| crystal | space group | system | theory | remark | result |
|---|---|---|---|---|---|
| hexagonal MoTe2 | - | B(Mo) defect, growth conditions chosen to minimise the dopant's formation energy, chemical potentials of -0.23 eV (B) and -0.92 eV (Mo) referenced to the elements | r²SCAN+rVV10 with HSE06 band edges | not checked against measurements | E_f(q = +1, E_F = E_VBM) 3.24 eV; E_f(q = 0, E_F = E_VBM) 3.34 eV; E_f(q = -1, E_F = E_VBM) 3.95 eV; energy of defect formation with the Fermi level at the gap centre 3.34 eV |
| In3AlAs4 | #215 | Pt(Al) defect, chemically ordered alloy, growth conditions giving the lowest formation energy, Δμ(Pt) = -1.24 eV, Δμ(Al) = -0.94 eV with respect to elemental Pt and Al | r²SCAN+rVV10 with HSE06 band edges | a lower state may be missing; not checked against measurements | E_f(q = +1, E_F = E_VBM) 2.39 eV; E_f(q = 0, E_F = E_VBM) 2.80 eV; energy of defect formation with the Fermi level at the gap centre 2.80 eV |
| Zn2SnO4 | P4122 | B on O's site, on the 8d site with 2 Zn + 2 Sn neighbours at a mean 2.11 Å, in the growth that favours it most, with chemical potentials relative to the elements of -2.44 eV for B and -2.81 eV for O | r²SCAN with HSE06 band edges | an unsure finite-size correction; not checked against measurements | E_f(q = +4, E_F = E_VBM) -4.90 eV |
| Al8SbAs7 | #216 | Te(Sb) defect, chemically ordered alloy, growth conditions giving the lowest formation energy, Δμ(Te) = -0.92 eV, Δμ(Sb) = -0.52 eV with respect to elemental Te and Sb | r²SCAN with HSE06 band edges | not checked against measurements | E_f(q = +1, E_F = E_VBM) -1.02 eV; E_f(q = -1, E_F = E_VBM) 2.76 eV; energy of defect formation with the Fermi level at the gap centre -0.19 eV |
| Mg3CdTe4 | #215 | Re(Mg) defect, chemically ordered alloy, growth conditions giving the lowest formation energy, Δμ(Re) = 0 eV, Δμ(Mg) = -1.81 eV with respect to elemental Re and Mg | r²SCAN+rVV10 with HSE06 band edges | an unsure finite-size correction; not checked against measurements | E_f(q = +3, E_F = E_VBM) 1.86 eV |
| rhombohedral Bi2Te3 | R-3m | interstitial Li, in the growth that favours it most, with chemical potentials relative to the elements of -1.54 eV for Li | r²SCAN+rVV10 with HSE06 band edges | a lower state may be missing; not checked against measurements | E_f(q = +1, E_F = E_VBM) -0.29 eV; energy of defect formation with the Fermi level at the gap centre 0.14 eV |
| MgZn3Se4 | #215 | Sn(Zn) defect, chemically ordered alloy, growth conditions giving the lowest formation energy, Δμ(Sn) = 0 eV, Δμ(Zn) = -0.79 eV with respect to elemental Sn and Zn | r²SCAN with HSE06 band edges | not checked against measurements | E_f(q = +2, E_F = E_VBM) -1.35 eV; E_f(q = +1, E_F = E_VBM) -0.19 eV; E_f(q = 0, E_F = E_VBM) 1.37 eV; E_f(q = -1, E_F = E_VBM) 4.58 eV; E_f(q = -2, E_F = E_VBM) 7.52 eV; energy of defect formation with the Fermi level at the gap centre 1.13 eV |
| zircon (ZrSiO4) | - | Rh(Zr) defect, growth conditions chosen to minimise the dopant's formation energy, chemical potentials of -0.32 eV (Rh) and -8.92 eV (Zr) referenced to the elements | r²SCAN with HSE06 band edges | not checked against measurements | E_f(q = +2, E_F = E_VBM) 1.81 eV; E_f(q = +1, E_F = E_VBM) 2.45 eV; E_f(q = 0, E_F = E_VBM) 3.56 eV; E_f(q = -1, E_F = E_VBM) 5.61 eV; E_f(q = -2, E_F = E_VBM) 9.88 eV; E_f(q = -3, E_F = E_VBM) 15.68 eV |
| luzonite Ga3AlAs4 | P-43m | O on As's site, an ordered alloy, in the growth that favours it most, with chemical potentials relative to the elements of -5.28 eV for O and -0.9 eV for As | r²SCAN with HSE06 band edges | not checked against measurements | E_f(q = +1, E_F = E_VBM) 2.76 eV; E_f(q = 0, E_F = E_VBM) 3.76 eV; E_f(q = -1, E_F = E_VBM) 4.71 eV; energy of defect formation with the Fermi level at the gap centre 3.59 eV |
| GaAl7N8 | #8 | P(Ga) defect, ordered compound, μ_i set to the pure elements | hybrid DFT (HSE06) | not checked against measurements | E_f(q = -2, E_F = E_VBM) 13.28 eV |
| Si2CN4 | #41 | W(C) defect, chemical potentials referenced to the elemental phases | hybrid DFT (HSE06) | a hybrid suits this metal reservoir poorly; not checked against measurements | E_f(q = -2, E_F = E_VBM) 10.42 eV; E_f(q = -3, E_F = E_VBM) 15.50 eV; E_f(q = -4, E_F = E_VBM) 21.18 eV |
| BiSbTe3 | P2/m | H on Te's site, an ordered alloy, on the 2n site with 1 Sb + 2 Bi neighbours at a mean 3.04 Å, in the growth that favours it most, with chemical potentials relative to the elements of -0.71 eV for H and -0.22 eV for Te | r²SCAN+rVV10 with HSE06 band edges | an unsure finite-size correction; a lower state may be missing; not checked against measurements | E_f(q = +1, E_F = E_VBM) 1.89 eV; energy of defect formation with the Fermi level at the gap centre 2.19 eV |
| 3R-MoS2 | #160 | Gd(Mo) defect, growth conditions chosen to minimise the dopant's formation energy, chemical potentials of -6.14 eV (Gd) and -2.97 eV (Mo) referenced to the elements | r²SCAN+rVV10 with HSE06 band edges | the guest's 4f shell is frozen; not checked against measurements | E_f(q = -1, E_F = E_VBM) 4.52 eV; E_f(q = -2, E_F = E_VBM) 5.33 eV; energy of defect formation with the Fermi level at the gap centre 3.81 eV |